First-principles data

- CsCaHF2 in P4/mmm, Na substituting for Ca, 1 in 6: BEEF-vdW (remark: doubtful: it includes the strain energy of another functional's geometry) substitution energy 4.14 eV